| formula | case | theory | remark | result |
|---|---|---|---|---|
| clean TiN(100) surface | reaction [C8H17O3P]H* + Ru(EtCp)2 → [C8H17O3P]Ru(EtCp)* + EtCpH (Ru(EtCp)2 = bis(ethylcyclopentadienyl)ruthenium) at a full inhibitor layer of octylphosphonic acid (bound by OctPO3H2 → PC8H18O3* + ½ H2; 5.0 per nm²), 1.78 nm² cell, gas at 10 Pa | transition-state theory on optB88-vdW//r2SCAN+rVV10 | not checked against measurements; from a constrained structure, not a true saddle; its electronic state is in doubt; with estimated vibrations | log10(k/s⁻¹) from the adsorbed state at 250 °C -64.6 |
| amorphous Al2O3 with 7.2×10¹⁴ OH/cm² | reaction [C2H5S2]* + MoCl5 → Cl* + [C2H5S2]MoCl4 at a full inhibitor layer of 1,2-ethanedithiol (bound by ethanedithiol + OH* → C2H5S2* + H2O; 2.7 per nm²), 1.11 nm² cell | r2SCAN+rVV10 | an unconfirmed saddle; one patch of a glass that a learned potential made; the slab has a lower form | Mo–S distance between the reacting atoms in the transition state 2.43 Å; Cl–Al distance between the reacting atoms in the transition state 2.79 Å; Mo–Cl distance between the reacting atoms in the transition state 2.45 Å; S–Al distance between the reacting atoms in the transition state 2.41 Å |
| amorphous HfO2 with 6.7×10¹⁴ OH/cm² | reaction Hf(NEtMe)4 → HfC12H32N4(H)* (in which the surface's O-H bond parts, with what it took from the surface in brackets; Hf(NEtMe)4 = tetrakis(ethylmethylamido)hafnium) at a full inhibitor layer of trimethoxy(propyl)silane (bound by Si(nPr)(OMe)3 + H* → SiC5H13O2* + CH4O; 2.5 per nm²), 1.19 nm² cell, gas at 10 Pa | transition-state theory on r2SCAN+rVV10 | not checked against measurements; an unconfirmed saddle; one patch of a glass that a learned potential made; other bonds change too; the product can fall back, so it assumes a further step that takes 1 s; with estimated vibrations | log10(net TOF / s⁻¹) at 150 °C, without competing reactions -22.8; log10(net TOF / s⁻¹) at 250 °C, without competing reactions -21.8; log10(net TOF / s⁻¹) at 350 °C, without competing reactions -21.3 |
| a-SiO2 with 4.1 F/nm² | MoOCl4 adsorbed, 1.45 nm² cell | r2SCAN+rVV10 | not checked against measurements; one patch of a glass that a learned potential made; the slab has a lower form | molecular ΔE_ads (negative for binding) -0.70 eV |
| bare Mo(110) | Mo(CO)6 adsorbed on a full inhibitor layer of acetic acid (bound by AcOH → C2H3O* + O* + ½ H2; 3.9 per nm²), 1.54 nm² cell | transition-state theory on optB88-vdW//r2SCAN+rVV10 | not checked against measurements; with estimated vibrations | Arrhenius activation energy of molecular desorption at 250 °C 0.58 eV; log10 of the rate coefficient for molecular desorption in s⁻¹ at 150 °C 9.5; log10 of the rate coefficient for molecular desorption in s⁻¹ at 250 °C 10.9; log10 of the rate coefficient for molecular desorption in s⁻¹ at 350 °C 11.7 |
| (2×2) oxygen-covered Ru(0001) surface (¼ ML in threefold hcp sites) | reaction HfCp(NMe2)3 → C11H22HfN3* + H* (by C-H scission, on the surface's metal atoms; HfCp(NMe2)3 = (cyclopentadienyl)tris(dimethylamido)hafnium), 1.01 nm² cell, gas at 10 Pa | transition-state theory on optB88-vdW//r2SCAN+rVV10 | r2SCAN+rVV10 missed its lab check on sticking probabilities; crowded by its periodic images; the adsorbed molecule has a nearly broken bond; with estimated vibrations | Arrhenius activation energy for reaction from the adsorbed state (250 °C) 0.39 eV; log10(k/s⁻¹) from the adsorbed state at 250 °C 11.0 |
| bare (111) face of copper | reaction C5H7N2* + H2 → IMe + H* at a full inhibitor layer of 1,3-dimethylimidazol-2-ylidene (bound by IMe → C5H7N2* + ½ H2; 3.4 per nm²), 1.48 nm² cell, gas at 10 Pa | transition-state theory on r2SCAN+rVV10 | this method missed its lab check on layers' densities and losses | Arrhenius-form activation energy for release of the gaseous product from the surface at 250 °C 1.26 eV; log10 of the frequency factor for desorption of the gaseous product in s⁻¹ at 250 °C 18.2; log10(k_des/s⁻¹) of the gaseous product at 250 °C 6.1 |
| amorphous MoO3 with 4.1 OH per nm² (a model of molybdenum's native oxide) on which MoO2Br2 has reacted with a surface O-H* to give O-MoO2Br* and HBr | reaction MoO2Br* + H2 → MoHOBr(OH)*, 1.46 nm² cell | ωB97M-V//r2SCAN+rVV10 | not checked against measurements; one patch of a glass that a learned potential made; the precursor's own reaction is doubtful; the reference surface relaxed to a lower form | reaction energy from the separated reactants to the adsorbed products 0.12 eV |
| bare W(110) | reaction HfCp(NMe2)3 → C11H22HfN3* + H* (by C-H scission; HfCp(NMe2)3 = (cyclopentadienyl)tris(dimethylamido)hafnium) at a full inhibitor layer of aniline (bound by aniline → C6H6N* + ½ H2; 2.7 per nm²), 1.48 nm² cell, gas at 10 Pa | transition-state theory on r2SCAN+rVV10 | not checked against measurements; a product has no bond to the surface, and might desorb; with estimated vibrations | lg(k_rev/s⁻¹), T = 250 °C 8.4 |
| distorted cubic TaN(100), bare | MoO2Cl2 adsorbed on a full inhibitor layer of (dimethylamino)trimethylsilane (bound by SiMe3(NMe2) → SiC5H14N* + ½ H2; 1.9 per nm²), 1.54 nm² cell | transition-state theory on rev-vdW-DF2//r2SCAN+rVV10 | not checked against measurements; its electronic state is in doubt; the ideal slab's distortion is peculiar to this cell; with estimated vibrations | Arrhenius activation energy of molecular desorption at 400 °C 5.02 eV; log10 of the rate coefficient for molecular desorption in s⁻¹ at 250 °C -28.6; log10 of the rate coefficient for molecular desorption in s⁻¹ at 400 °C -17.8; log10 of the rate coefficient for molecular desorption in s⁻¹ at 550 °C -11.0 |
| hydroxylated hexagonal La2O3(0001), with 10.0 OH per nm² | reaction [C6H6N]* + MoCl5 → Cl* + [C6H6N]MoCl4 at a full inhibitor layer of aniline (bound by aniline + OH* → C6H6N* + H2O; 3.3 per nm²), less one molecule per cell,, 1.20 nm² cell, gas at 10 Pa | transition-state theory on HSE06-D3(BJ)//r2SCAN+rVV10 | not checked against measurements; in the adsorbed product the ligand only bridges to the surface; its electronic state is in doubt; the adsorbed precursor is ionized, so this holds only at about one per cell; the slab has a lower form; the surface has many forms, and lower ones may exist; with estimated vibrations | log10(net TOF / s⁻¹) at 250 °C, without competing reactions 4.1; log10(net TOF / s⁻¹) at 400 °C, without competing reactions 4.1; log10(net TOF / s⁻¹) at 550 °C, without competing reactions 4.0 |
| wz-CoO(0001) with 5.7 bridging OH nm⁻², as a model of the native oxide on cobalt | reaction Ru(tmm)(CO)3 → C7H5O3Ru* + H* (by C-H scission; Ru(tmm)(CO)3 = tricarbonyl(trimethylenemethane)ruthenium) at a full inhibitor layer of butanethiol (bound by BuSH + OH* → C4H9S* + H2O; 5.7 per nm²), 1.40 nm² cell | optB88-vdW//r2SCAN+rVV10 | not checked against measurements; a structure isn't fully relaxed; from a constrained structure, not a true saddle; this method nearly closes the oxide's gap | apparent activation energy relative to the separated reactants 6.04 eV; reaction barrier from the adsorbed state 6.54 eV; increase in TS energy caused by the inhibitor, relative to the uninhibited surface, each at its best site 5.84 eV |